[ωB97M-V/SMD//B3LYP-D4] second intermediate in the aqueous cleavage of the Si-O bond of Si(OSiH3)F2-OSiH3 (a cluster model of SiO2) by water (helped by ethylenediamine), 3 further explicit waters, etchant at 1 mol/L, associative path; at this point: adduct: Si-O WBO (bond to leaving group) = 0.68, q_IAO(central Si) = 1.92 e, leaving-oxygen IAO charge = -1.02 e
[ωB97M-V/SMD//B3LYP-D4] the first intermediate in the aqueous cleavage of the Si-O bond of SiF2-O in the ring SiF2O(SiH2O)4 (a cluster model of SiO2) by water, 3 further explicit waters, in pure water, associative path; at this point: adduct: Si-O WBO (bond to leaving group) = 0.69, q_IAO(central Si) = 1.97 e, leaving-oxygen IAO charge = -1.02 e
[ωB97M-V/SMD//B3LYP-D4] the second transition state in the aqueous cleavage of the Si-O bond of Si(NHSiH3)2(OH)-OSiH3 (a cluster model of silicon oxynitride) by HF with H3O⁺, 3 further explicit waters, etchant at 1 mol/L, its parts already together, associative path; at this point: H transfer: Si-O WBO (bond to leaving group) = 0.70, q_IAO(central Si) = 1.86 e, leaving-oxygen IAO charge = -1.00 e
[ωB97M-V/SMD//B3LYP-D4] the first intermediate in the aqueous cleavage of the Si-O bond of SiF3-OSi(NH2)3 (a cluster model of silicon oxynitride) by HF with H3O⁺, 3 further explicit waters, etchant at 1 mol/L, its parts already together, associative path; at this point: adduct: Si-O WBO (bond to leaving group) = 0.63, q_IAO(central Si) = 2.06 e, leaving-oxygen IAO charge = -1.00 e
[ωB97M-V/SMD//B3LYP-D4] the fourth intermediate in the aqueous cleavage of the Si-O bond of SiF3-OSi(OH)3 (a cluster model of SiO2) by HF with H3PO4, 3 further explicit waters, etchant at 1 mol/L, its parts already together, associative path; at this point: adduct: Si-O WBO (bond to leaving group) = 0.33, q_IAO(central Si) = 1.99 e, leaving-oxygen IAO charge = -0.84 e
[ωB97M-V/SMD//B3LYP-D4] intermediate minimum on the reaction profile for Si–O scission by HF2⁻ in the water-solvated SiO2 model cluster Si(OH)2F-OSiH3, 3 further explicit waters, etchant at 1 mol/L, associative path; at this point: adduct: Si-O WBO (bond to leaving group) = 0.68, q_IAO(central Si) = 1.95 e, leaving-oxygen IAO charge = -1.02 e
[ωB97M-V/SMD//B3LYP-D4] second transition state in the aqueous cleavage of the Si-O bond of Si-OH at a corner of the cage Si4O6, whose other corners bear H (a cluster model of SiO2) by HF with H3O⁺, 3 further explicit waters, etchant at 1 mol/L, its parts already together, associative path; at this point: H transfer: Si-O WBO (bond to leaving group) = 0.60, q_IAO(central Si) = 1.92 e, leaving-oxygen IAO charge = -0.73 e
[ωB97M-V/SMD//B3LYP-D4] 2nd TS for Si-O cleavage with NH2O⁻(aq) as the etching species and the Si(OH)F2-OSiH3 cluster standing in for SiO2, 3 further explicit waters, etchant at 1 mol/L, associative path; at this point: Si-O forms: Si-O WBO (bond to leaving group) = 0.61, q_IAO(central Si) = 1.90 e, leaving-oxygen IAO charge = -1.04 e, Wiberg bond index of the forming Si–O bond = 0.16
[ωB97M-V/SMD//B3LYP-D4] the fifth transition state in the aqueous cleavage of the Si-O bond of Si(NHSiH3)2(OH)-OSiH3 (a cluster model of silicon oxynitride) by H3PO4, 3 further explicit waters, etchant at 1 mol/L, associative path; at this point: Si-O breaks and H transfer: Si-O WBO (bond to leaving group) = 0.10, q_IAO(central Si) = 1.82 e, leaving-oxygen IAO charge = -0.90 e
[ωB97M-V/SMD//B3LYP-D4] the first intermediate in the aqueous cleavage of the Si-O bond of Si(OH)2F-OSi(OH)3 (a cluster model of SiO2) by HF with acetic acid, 3 further explicit waters, etchant at 1 mol/L, its parts already together, associative path; at this point: adduct: Si-O WBO (bond to leaving group) = 0.66, q_IAO(central Si) = 1.95 e, leaving-oxygen IAO charge = -1.02 e
[ωB97M-V/SMD//B3LYP-D4] fourth transition state in the aqueous cleavage of the Si-O bond of SiF3-OSi(OH)3 (a cluster model of SiO2) by HF with acetic acid, 3 further explicit waters, etchant at 1 mol/L, its parts already together, associative path; at this point: Si-O breaks: Si-O WBO (bond to leaving group) = 0.03, q_IAO(central Si) = 2.07 e, leaving-oxygen IAO charge = -0.92 e
[ωB97M-V/SMD//B3LYP-D4] third transition state in the aqueous cleavage of the Si-O bond of Si(OSiH3)2F-OSiH3 (a cluster model of SiO2) by water (helped by NH3), 3 further explicit waters, etchant at 1 mol/L, associative path; at this point: Si-O breaks and H transfer: Si-O WBO (bond to leaving group) = 0.19, q_IAO(central Si) = 1.93 e, leaving-oxygen IAO charge = -0.87 e
[ωB97M-V/SMD//B3LYP-D4] TS1 for Si–O cleavage by HF in the SiO2 cluster model SiF3-OSiF3 in aqueous solution, 3 further explicit waters, etchant at 1 mol/L, associative path; at this point: Si-F forms and 2 H transfers: Si-O WBO (bond to leaving group) = 0.71, q_IAO(central Si) = 2.12 e, leaving-oxygen IAO charge = -1.01 e, Wiberg bond index of the forming Si–F bond = 0.15
[ωB97M-V/SMD//B3LYP-D4] third transition state in the aqueous cleavage of the Si-O bond of Si(NH2)2(OH)-OSiH3 (a cluster model of silicon oxynitride) by water (helped by H3PO4), 3 further explicit waters, etchant at 1 mol/L, associative path; at this point: Si-O forms: Si-O WBO (bond to leaving group) = 0.67, q_IAO(central Si) = 1.84 e, leaving-oxygen IAO charge = -1.02 e, Wiberg bond index of the forming Si–O bond = 0.07
[ωB97M-V/SMD//B3LYP-D4] 2nd TS for Si-O cleavage with H2F3⁻(aq) as the etching species and the Si(OSiH3)(OH)2-OSiH3 cluster standing in for SiO2, 3 further explicit waters, etchant at 1 mol/L, associative path; at this point: Si-O breaks and 2 H transfers: Si-O WBO (bond to leaving group) = 0.39, q_IAO(central Si) = 1.91 e, leaving-oxygen IAO charge = -0.90 e
[ωB97M-V/SMD//B3LYP-D4] the third intermediate in the aqueous cleavage of the Si-O bond of Si(OH)F2-OSiH3 (a cluster model of SiO2) by HF2⁻, 4 further explicit waters, etchant at 1 mol/L, associative path; at this point: adduct: Si-O WBO (bond to leaving group) = 0.39, q_IAO(central Si) = 1.97 e, leaving-oxygen IAO charge = -0.85 e
[ωB97M-V/SMD//B3LYP-D4] intermediate minimum on the reaction profile for Si–O scission by NH2O⁻ in the water-solvated SiO2 model cluster Si(OH)2F-OSiH3, 3 further explicit waters, etchant at 1 mol/L, associative path; at this point: adduct: Si-O WBO (bond to leaving group) = 0.66, q_IAO(central Si) = 1.89 e, leaving-oxygen IAO charge = -1.03 e
[ωB97M-V/SMD//B3LYP-D4] fourth transition state in the aqueous cleavage of the Si-O bond of Si(OH)F2-OSiH3 (a cluster model of SiO2) by F⁻, 6 further explicit waters, etchant at 1 mol/L, associative path; at this point: H transfer: Si-O WBO (bond to leaving group) = 0.42, q_IAO(central Si) = 1.92 e, leaving-oxygen IAO charge = -0.91 e
[ωB97M-V/SMD//B3LYP-D4] transition state 3 in the aqueous-phase Si–O scission of the SiO2 model cluster SiF3-OSiH3 by NH3, 3 further explicit waters, etchant at 1 mol/L, associative path; at this point: 2 H transfers: Si-O WBO (bond to leaving group) = 0.44, q_IAO(central Si) = 1.93 e, leaving-oxygen IAO charge = -0.91 e
[ωB97M-V/SMD//B3LYP-D4] third transition state in the aqueous cleavage of the Si-O bond of SiF3-OAs(OH)2 (a cluster model of arsenic-doped oxide) by H3PO4, 3 further explicit waters, etchant at 1 mol/L, associative path; at this point: H transfer (remark: a structure keeps a stray imaginary mode): Si-O WBO (bond to leaving group) = 0.47, q_IAO(central Si) = 1.94 e, leaving-oxygen IAO charge = -0.84 e
[ωB97M-V/SMD//B3LYP-D4] the second intermediate in the aqueous cleavage of the Si-O bond of Si(OH)F2-OSi(OH)3 (a cluster model of SiO2) by HF with H3O⁺, 3 further explicit waters, etchant at 1 mol/L, its parts already together, associative path; at this point: adduct: Si-O WBO (bond to leaving group) = 0.41, q_IAO(central Si) = 2.04 e, leaving-oxygen IAO charge = -0.88 e